DFT results

InGaAs2, B interstitial migration, ordered zinc-blende, +1 charge state | RPA+ on r2SCAN's orbitals | E_m in the (0 0 1) plane: 0.99 eV